| formula | symmetry | case | theory | DOS within ~0.2 eV of E_F [states/eV per atom] |
|---|---|---|---|---|
| Ti2TaCu3 | Cmmm | on the lattice of Ti2TaAl3 | PBEsol | 1.048 |